Calculated properties

Task: estimate the r²SCAN result for Y3Ni2Zn3 (P-62m) (same cell size and shape as Y3Ni2Ag3).
Answer: N(E) within ~0.2 eV of EF 0.622 states/eV per atom